First-principles data

When GeP4PbZn2 [#82] is calculated with SevenNet-l3i5+D3(BJ) (machine-learned potential), the bulk modulus B is 67 GPa.
When Al3CuRu2 [#65] is calculated with PET-OMat-S (machine-learned potential), the bulk modulus B is 169 GPa.
We ran HSE06 hybrid DFT on Al2Ti3Zn [#123] and found that its bulk modulus B is 118 GPa.
We ran GGA-PBEsol on AlSc2Ti [#225] and found that its bulk modulus B is 79 GPa.